Calculated properties

r2SCAN+rVV10 predicts that an unsupported 8-cation-layer (101) slab cleaved from ferroelectric o-ZrO₂ (Pca21) (polar axis ∥ c, 1 O removed and 1 NH put in instead at each surface of a 37 Å² cell) (remark: the same calculation in HSE06 missed its lab check; it may have no barrier to the lower form; sensitive to the arrangement of H; only metastable; the k-mesh can miss a band edge) has a depth of the bulk valence band maximum below the vacuum level of the positive polar face of 5.43 eV and an IE from the bulk valence band edge (P⁻ face) of 7.71 eV.